DFT results

We ran DD-PBE0 on HSE06 geometries on a Co(Al) center in wurtzite aluminum nitride (P6_3mc, no. 186) (defect charge -1, electron spin 3/2, point symmetry close to C_3v) and found that its net spin on all the Al atoms is 0.07 electrons, its net spin on all the Co atoms is 2.64 electrons and its net spin on all the N atoms is 0.29 electrons.